Within PET-MAD-S 1.6 (machine-learned potential), Na2BrF (P4/mmm) is found to have an incompressibility of 29 GPa.